Ni3Al (Pm-3m), C trapped at a vacancy of Ni, C next to 5 Ni by RPBE on rescaled r2SCAN geometries (remark: not checked against measurements; run without spin, though r2SCAN would give the crystal moments) => binding energy of interstitial C to the vacancy (positive if they attract, without zero-point energy) 0.06 eV, binding energy of interstitial C to the vacancy (positive if they attract, with zero-point energy from r2SCAN) 0.07 eV
ruthenium metal (#194), vacancy-trapped carbon, C coordinated by 5 Ru by PBEsol on rescaled r2SCAN geometries (remark: not checked against measurements) => binding energy of interstitial C to the vacancy (positive if they attract, without zero-point energy) 0.97 eV, binding energy of interstitial C to the vacancy (positive if they attract, with zero-point energy from r2SCAN) 0.98 eV
Ta (Im-3m), C trapped at a vacancy, C next to 6 Ta by RPBE on rescaled r2SCAN geometries (remark: not checked against measurements) => binding energy of interstitial C to the vacancy (positive if they attract, without zero-point energy) 0.41 eV, binding energy of interstitial C to the vacancy (positive if they attract, with zero-point energy from r2SCAN) 0.41 eV
nickel (#225), vacancy-trapped carbon, ferromagnetic, C with 6 Ni neighbors by r2SCAN on rescaled RPBE geometries (remark: not checked against measurements; this functional tends to overestimate metals' moments) => binding energy of interstitial C to the vacancy (positive if they attract, without zero-point energy) 0.18 eV, binding energy of interstitial C to the vacancy (positive if they attract, with zero-point energy from RPBE) 0.18 eV
copper dialuminide (#140), bound C–vacancy pair, with the vacancy on the Al site,, C coordinated by 4 Al by r2SCAN (remark: not checked against measurements) => binding energy of interstitial C to the vacancy (positive if they attract, without zero-point energy) 0.25 eV, binding energy of interstitial C to the vacancy (positive if they attract, with zero-point energy) 0.25 eV
platinum dialuminide (#225), bound C–vacancy pair, with the vacancy on the Al site,, C surrounded by 4 Al and 1 Pt, with matrix Pt pushed off the regular sites by PBEsol on rescaled r2SCAN geometries (remark: not checked against measurements; a lower, broken-up form of the interstitial isn't counted) => binding energy of interstitial C to the vacancy (positive if they attract, without zero-point energy) 1.25 eV, binding energy of interstitial C to the vacancy (positive if they attract, with zero-point energy from r2SCAN) 1.27 eV
dinickel silicide (#62), bound C–vacancy pair, with the vacancy on the Si site,, C coordinated by 6 Ni by PBEsol on rescaled r2SCAN geometries (remark: not checked against measurements) => binding energy of interstitial C to the vacancy (positive if they attract, without zero-point energy) 1.52 eV, binding energy of interstitial C to the vacancy (positive if they attract, with zero-point energy from r2SCAN) 1.57 eV
purple gold (#225), bound C–vacancy pair, with the vacancy on the Al site,, C surrounded by 4 Al and 1 Au, with matrix Au pushed off the regular sites by PBEsol on rescaled r2SCAN geometries (remark: not checked against measurements) => binding energy of interstitial C to the vacancy (positive if they attract, without zero-point energy) 1.48 eV, binding energy of interstitial C to the vacancy (positive if they attract, with zero-point energy from r2SCAN) 1.50 eV